La2Y2BiSb in Imma | r²SCAN | ΔEf -0.9 eV atom⁻¹
Fe3PtNi2 in P3m1 | r²SCAN | ΔEf 0.0 eV atom⁻¹
Ti2RhPtPb2 in P-6m2 | OFR2 | ΔEf -0.3 eV atom⁻¹
Co2Al3 in I4/mmm | rSCAN (remark: doubtful: it includes the strain energy of another functional's geometry) | ΔEf -0.5 eV atom⁻¹
NiSbSe in Pmn21 | r2SCAN-L (remark: doubtful: it includes the strain energy of another functional's geometry) | ΔEf -0.3 eV atom⁻¹
Ta2MoCN2 in Ama2 | SevenNet-l3i5 (machine-learned potential) | ΔEf -0.6 eV atom⁻¹
KIrTe2 in P-3m1 | HSE | ΔEf -0.7 eV atom⁻¹
Sn7Si9 in R3m | HSE (remark: doubtful: it includes the strain energy of another functional's geometry) | ΔEf 0.2 eV atom⁻¹
LaRu2As2 in I4/mmm | rMS-RPBEl | ΔEf -0.8 eV atom⁻¹
Ti2V2C3N in Cmmm | BEEF-vdW | ΔEf -0.8 eV atom⁻¹
LaVO4 in I41/a | HSE | ΔEf -3.1 eV atom⁻¹
ZnAc2O4 in I4/mmm | N12 | ΔEf -2.7 eV atom⁻¹